DFT results

We ran HISS on a pair made of C at the O position and an O vacancy defect in alpha-quartz silicon(IV) oxide (net spin 2 μB at charge 0 and 1 μB at charge -1) (remark: the spin is unsure; such values missed their lab check) and found that its relaxation energy in charge state 0, from the equilibrium geometry of charge state -1 is 1.23 eV, its Huang–Rhys factor S for relaxation in charge state 0 from the geometry of charge state -1 is 19, its effective mode energy in charge state 0, one-dimensional 0/-1 configuration coordinate is 55 meV, its relaxation energy in charge state -1, from the equilibrium geometry of charge state 0 is 1.24 eV, its Huang–Rhys factor S for relaxation in charge state -1 from the geometry of charge state 0 is 18 and its effective mode energy in charge state -1, one-dimensional 0/-1 configuration coordinate is 58 meV.

We ran hybrid DFT (HSE06) on Mo at the Al position in alpha-aluminum(III) oxide in R-3c (net spin 2 μB at charge +1 and 3 μB at charge 0) (remark: such values missed their lab check) and found that its relaxation energy in charge state +1, from the equilibrium geometry of charge state 0 is 1.09 eV, its Huang–Rhys factor S for relaxation in charge state +1 from the geometry of charge state 0 is 12, its effective mode energy in charge state +1, one-dimensional +1/0 configuration coordinate is 86 meV, its relaxation energy in charge state 0, from the equilibrium geometry of charge state +1 is 1.11 eV, its Huang–Rhys factor S for relaxation in charge state 0 from the geometry of charge state +1 is 12 and its effective mode energy in charge state 0, one-dimensional +1/0 configuration coordinate is 85 meV.

We ran HISS on interstitial H next to interstitial O in 4H-SiC in P63mc (net spin 1 μB at charge 0 and 0 μB at charge -1, in a metastable form at charge 0) (remark: one charge is never the lowest (negative U); such values missed their lab check) and found that its relaxation energy in charge state 0, from the equilibrium geometry of charge state -1 is 0.61 eV, its Huang–Rhys factor S for relaxation in charge state 0 from the geometry of charge state -1 is 7.1, its effective mode energy in charge state 0, one-dimensional 0/-1 configuration coordinate is 82 meV, its relaxation energy in charge state -1, from the equilibrium geometry of charge state 0 is 0.85 eV, its Huang–Rhys factor S for relaxation in charge state -1 from the geometry of charge state 0 is 8.6 and its effective mode energy in charge state -1, one-dimensional 0/-1 configuration coordinate is 96 meV.

We ran hybrid DFT (HSE06) on a pair made of Sn at the In position and an O vacancy defect in c-diindium trioxide (on the In site with 6 O neighbours at a mean 2.19 Å, net spin 1 μB at charge +2 and 0 μB at charge +1) (remark: one charge is never the lowest (negative U); the pair isn't bound at some charges; such values missed their lab check) and found that its relaxation energy in charge state +2, from the equilibrium geometry of charge state +1 is 0.84 eV, its Huang–Rhys factor S for relaxation in charge state +2 from the geometry of charge state +1 is 38, its effective mode energy in charge state +2, one-dimensional +2/+1 configuration coordinate is 18 meV and its effective mode energy in charge state +1, one-dimensional +2/+1 configuration coordinate is 20 meV.